Simulation summary

* HfPt3S6Se2 [P3m1]: HSE06+D3(BJ) atomic volume 19 Å^3/atom